First-principles data

amorphous InGaZnO4 of low density (4.75 g/cm³), O atom (bonded to 2 In and 2 Zn; 3.22 Å from the defect) at interstitial H (charge -1; as a hydroxyl; nearest metals Zn at 2.5 Å, In at 2.6 Å, Zn at 2.6 Å, In at 3.0 Å and Zn at 3.0 Å) / LAK on r²SCAN geometries (remark: such values missed their lab check; a learned potential made the glass; it may ionize in a larger cell; metals trap two of the electrons, and in HSE06 such forms are almost never as stable as charge +1) / C_Q(¹⁷O) 1.93 MHz
clean Rh(111), O atom (bonded to C, and to 2 Rh of the surface) of intact adsorbed HCHO, coverage 1.01 per nm² / PBEsol ΔSCF on r²SCAN+rVV10 geometries (remark: not checked against measurements) / O 1s binding energy plus the adsorbate-free surface's work function minus the 1s binding energy of O bonded to C in gaseous HCHO -3.57 eV
missing O atom near the interface of amorphous HfO2 with amorphous InGaZnO4, 6.3 Å into the amorphous InGaZnO4 from interface 1, at a site bonded to 2 Ga + 1 In / DFT (r2SCAN) (remark: one site in one model; shallow levels aren't counted; a nearby site is lower; a lower state of another sort isn't counted; a lower structure may be missing) / lowest-formation-energy charge state across the whole amorphous InGaZnO4 band gap 2 e
single Al atom on suspended 1H-MoS2 monolayer with a 21.8° 5-7 tilt grain boundary having S-S bonds, at its deepest site / r²SCAN+rVV10 (remark: the spin state depends on the k-mesh) / Hirshfeld spin population of Al, N↑ − N↓ 0.00 μB / net spin magnetization 3 μB
4H-SiC (P63mc), Cu on Si's site, 4H polytype, hexagonal (h) Si site, neutral, 3 unpaired electrons / DFT (r2SCAN) / d(Cu–C) for the 3 closest C atoms 2.00 Å / force constant k of the Cu–C stretch (3 nearest C atoms) 4.4 eV/Å² / distance between Cu and its 4th closest C neighbour 2.01 Å / Cu–C stretching force constant for the 4th nearest C atom 4.0 eV/Å²
the reaction cyclo[CH(O)CH2CH2CHCHCH2CH2CH]* + O* → cyclo[C(O)CH2CH2CHCHCH2CH2CH]* + OH* on Cu(111) / harmonic transition-state theory on optB88-vdW//rev-vdW-DF2 (remark: the same calculation in rev-vdW-DF2 missed its lab check on barriers) / log10 of the forward rate constant in site⁻¹ s⁻¹ at 200 °C and unit coverages 5.2 / log10 of the forward rate constant in site⁻¹ s⁻¹ at 300 °C and unit coverages 6.6 / log10 of the forward rate constant in site⁻¹ s⁻¹ at 400 °C and unit coverages 7.7 / log10 of the reverse rate coefficient in s⁻¹ per surface site at 300 °C, for unit coverages of the reacting species -2.0
SiI2N(C(CH3)(NCH(CH3)2))(CH(CH3)2) surface species on (100)-oriented, Co/Si-terminated CoSi / RPBE//rev-vdW-DF2 (remark: the same calculation in rev-vdW-DF2 missed its lab check; some starts fell apart, so it may be short-lived) / formation energy relative to CH4(g), NH3(g), SiH4(g), HI(g) and H2(g) 6.91 eV
cubic Y2O3 (Ia-3), Ga on Y's site, on the 8a site with 6 O neighbours at a mean 2.28 Å, in the growth that favours it most, with chemical potentials relative to the elements of -3.83 eV for Ga and -8.04 eV for Y / r²SCAN with HSE06 band edges + a polaron self-interaction correction (remark: not checked against measurements) / formation energy at the VBM for charge state +1 0.59 eV
one helium atom on suspended graphene containing a single carbon vacancy, at the transition state for passing through / r²SCAN+rVV10 / largest harmonic wavenumber from the guest-only partial Hessian (sheet frozen) 1493 cm⁻¹ / 2nd highest harmonic vibrational frequency of the guest (sheet fixed) 781 cm⁻¹ / ν‡ along the reaction coordinate (sheet held fixed) 323 cm⁻¹
silicon, substitutional indium / hybrid DFT (HSE06) (remark: a further charge may be stable; not checked against measurements) / upper limit of the stable charge-state range 0.00 e / lowest stable net charge -1 e
substrate-free HfO2 film with a thickness of 6 cation layers, cut parallel to the (010) plane of the polar Pca21 crystal, polar axis c, at +1.5% biaxial strain, bare / r²SCAN+rVV10 (remark: the same calculation in HSE06 missed its lab check; it may have no barrier to the lower form; only metastable; the k-mesh can miss a band edge) / depth of the bulk valence band maximum below the average of the two surface vacuum levels 7.95 eV
Nb4CoP (P4/mcc), r2SCAN structure / hybrid DFT (HSE06) / ρ₀λ product along a (constant mean free path approximation) 39.7 ×10⁻¹⁶ Ω m² / (ρ₀λ)_c, constant mean free path 30.1 ×10⁻¹⁶ Ω m² / resistivity-mean free path product ρλ in the constant-λ approximation (from the orientationally averaged conductivity) 35.9 ×10⁻¹⁶ Ω m²
amorphous Al2O3 with 7.2 OH per 100 Å² of surface, H2 adsorbed on a full inhibitor layer of butylphosphonic acid (bound by BuPO3H2 + OH* → PC4H10O3* + H2O; 5.4 per nm²), 1.11 nm² cell / rev-vdW-DF2//r²SCAN+rVV10 (remark: r2SCAN+rVV10 missed its lab check on layers' densities and losses; one patch of a glass that a learned potential made; the reference surface relaxed to a lower form; the slab has a lower form) / molecular ΔE_ads (negative for binding) -0.09 eV
acetic acid adsorbed on bare rutile TiO2(110), coverage 0.87 per nm², intact / RPBE-D3//r²SCAN+rVV10 (remark: depends on the slab's thickness; at best metastable, as a reacted form is lower in r2SCAN+rVV10) / adsorption energy (negative if bound) -1.13 eV
H3O⁺-assisted cleavage of the Si–N bond of SiF3-NHSi(OH)3 (a Si3N4 model cluster) by HF in water, 3 further explicit waters, etchant at 1 mol/L, its parts already together, associative path / ωB97M-V/C-PCM//B3LYP-D4 (remark: this method missed its lab check; ωB97M-V's Si-N barriers are far below those from measured etch rates) / free energy of activation ΔG_act (25 °C, max. rise from reactants or any prior minimum) 45.6 kJ mol⁻¹ / log10 of the reaction rate per bond in 1/s from the Eyring equation at 25 °C with the preassociated etchant complex at 1 M 4.8
the gas-phase abstraction InCl3 + SiCl3 → InCl2 + SiCl4 / ωB97X-D3(BJ) / r(In–Cl) of the reacting bond in the first reactant 2.28 Å / MBO of the reacting In–Cl bond in reactant 1 1.06 / Hirshfeld charge of In in the first reactant 0.67 e